{"formula": "bilayer of α-In2Se3 (fourfold side up) on α-In2Se3 (fourfold side down) midway between AbBcA BaCcB and AbBcA CbAaC stacking", "case": "ε_biaxial = -1%, registry given bottom first, anions in caps", "xc": "LDA", "remark": "not checked against measurements; a layer's own planes slip at some shifts, so it may keep its form only by symmetry", "relative stacking energy (AbBcA BaCcB set to zero) [meV per unit cell]": 23.21, "d_int (distance between the layers' facing atomic planes) [Å]": 2.964}